Compound & Symmetry & System & Functional & Remark & Result \\
\hline
Ga8As7P & P3m1 & -2.4% biaxial strain in the (0001) plane & GFN1-xTB (tight binding) & - & lowest zone-centre optic mode frequency (negative when imaginary) 25.17 cm-1 \\
Bi2Se3 & - & two-dimensional (2D) nanosheet & DFT (PBE) & - & lowest zone-centre optic mode frequency (negative when imaginary) 40.30 cm-1 \\
Cd2SiMoO7 & Cm & - & MACE-MPA-0 (machine-learned potential) & - & lowest zone-centre optic mode frequency (negative when imaginary) 62.30 cm-1 \\
cubic NaLaTi2O6 & Fm-3m, no. 225 & - & DFT (PBE) & - & lowest zone-centre optic mode frequency (negative when imaginary) -176.2 cm-1; average ε∞ 6.594; zero-frequency electronic refractive index (directional average) 2.568; birefringence (ne − no) 0.000 \\
trigonal TaWAl10 & P312, no. 149 & - & EAM (force field) & - & lowest zone-centre optic mode frequency (negative when imaginary) 35.88 cm-1 \\
tetragonal Ba2GaTaO6 & P4/mmm, no. 123 & - & DFT (r2SCAN) & - & lowest zone-centre optic mode frequency (negative when imaginary) 87.07 cm-1 \\
trigonal MgSiN2 & P3m1, no. 156 & - & PET-OMAD-S (machine-learned potential) & - & lowest zone-centre optic mode frequency (negative when imaginary) 196.6 cm-1 \\
cubic CsKS & F-43m, no. 216 & - & DFT (PBEsol) & - & lowest zone-centre optic mode frequency (negative when imaginary) 88.56 cm-1; average ε∞ 3.420 \\
tetragonal Ba2HfZrO6 & P4/mmm, no. 123 & under uniaxial strain of +2.25% in the [001] direction & DFT (PBEsol) & - & lowest zone-centre optic mode frequency (negative when imaginary) 82.51 cm-1; average ε∞ 4.835 \\
hexagonal ordered InSe0.5S0.5 & P-6m2, no. 187 & - & PET-OMat-S+D3(BJ) (machine-learned potential) & - & lowest zone-centre optic mode frequency (negative when imaginary) 15.82 cm-1 \\
1T-PtSe2 & P-3m1, no. 164 & (0001)-plane biaxial strain: +1% & DFT-LDA & - & lowest zone-centre optic mode frequency (negative when imaginary) 167.1 cm-1 \\
orthorhombic In2NP & Pmc21, no. 26 & under uniaxial strain of -1% in the [100] direction & SevenNet-l3i5+D3(BJ) (machine-learned potential) & - & lowest zone-centre optic mode frequency (negative when imaginary) 58.51 cm-1 \\
orthorhombic Pb2ZrGeO6 & Amm2, no. 38 & (100) in-plane biaxial strain of -3.6%, no out-of-plane cell relaxation & DFT (PBEsol) & - & lowest zone-centre optic mode frequency (negative when imaginary) 43.26 cm-1; average ε∞ 6.213; zero-frequency electronic refractive index (directional average) 2.493 \\
epsilon-FeSi & - & ε = +1.6% along [111], all other strain components zero & SevenNet-0 (machine-learned potential) & - & lowest zone-centre optic mode frequency (negative when imaginary) 119.5 cm-1 \\
tetragonal PbZrO3 & P4mm, no. 99 & (001)-plane biaxial strain: -1% & PET-MAD-S 1.6 (machine-learned potential) & - & lowest zone-centre optic mode frequency (negative when imaginary) -52.55 cm-1 \\
C & - & two-dimensional (2D) nanosheet & GFN1-xTB (tight binding) & - & lowest zone-centre optic mode frequency (negative when imaginary) 767.5 cm-1 \\
Hg5S4Se & Imm2 & - & Stillinger-Weber (force field) & - & lowest zone-centre optic mode frequency (negative when imaginary) 43.27 cm-1 \\
monoclinic Au2HfS3 & Cc, no. 9 & - & PET-OMat-S (machine-learned potential) & - & lowest zone-centre optic mode frequency (negative when imaginary) 16.93 cm-1 \\
orthorhombic LaHfNO2 & Imma, no. 74 & - & DFT (PBEsol) & - & lowest zone-centre optic mode frequency (negative when imaginary) -86.99 cm-1 \\
BiSb & R3m & +3% uniaxial strain along [0001] & MACE-MPA-0 (machine-learned potential) & doubtful: it relaxed to a cell whose proportions differ from the given one's by over 8% & lowest zone-centre optic mode frequency (negative when imaginary) 107.9 cm-1 \\
tetragonal LiLaIn6 & P4/mmm, no. 123 & - & DFT (r2SCAN) & - & lowest zone-centre optic mode frequency (negative when imaginary) 49.94 cm-1 \\
hexagonal InGaO3 & - & - & DFT (PBEsol) & - & lowest zone-centre optic mode frequency (negative when imaginary) 82.21 cm-1; average ε∞ 4.548; zero-frequency electronic refractive index (directional average) 2.132 \\
trigonal Pb4MgSnTe6 & P-3m1, no. 164 & - & DFT (PBE) & - & lowest zone-centre optic mode frequency (negative when imaginary) 25.52 cm-1 \\
orthorhombic CoNi4Si10 & Immm, no. 71 & - & DFT (PBEsol) & - & lowest zone-centre optic mode frequency (negative when imaginary) 102.9 cm-1 \\